1. SiO<sub>2</sub> (amorphous, surface OH: 4.1 nm⁻²), band of the Si-O stretch of OH bonded to Si (mixed with the motion of the slab's own bonds; bend of OH bonded to Si; one mode per cell) at the reacting site after the step O-H* + O-SiCl3* → (O)2SiCl2* + HCl (earlier: SiCl4 binds at O-H and loses Cl as HCl), cell area 1.5 nm²: PBEsol (remark: one small patch, and a learned potential made the glass; the product may have lower forms) ⟨d⟩ of the stretching bonds 1.608 Å
2. β-Si<sub>3</sub>N<sub>4</sub>(0001) surface terminated with 6.0 NH<sub>2</sub> and 6.0 NH per nm², band of the N-H stretch of weakly hydrogen-bonded NH bonded to two Si (one mode per cell) at the reacting site before the step N-H* + SiH3(NiPr2) → N-SiH3* + HNiPr2, cell area 1.5 nm²: rev-vdW-DF2 ⟨d⟩ of the stretching bonds 1.032 Å
3. Si(001)-2×1 with adsorbed H on all spectator sites, band of the Ge-H stretch of GeH2 bonded to two Si (the higher in wavenumber of 2 such; one mode per cell) at the reacting site before the step Cl* + H* → HCl(g) (with one atom from each of two neighbouring top atoms that aren't dimerised (GeH-Cl and GeH-H); each site atom also has an outer H), cell area 2.4 nm²: PBEsol ⟨d⟩ of the stretching bonds 1.537 Å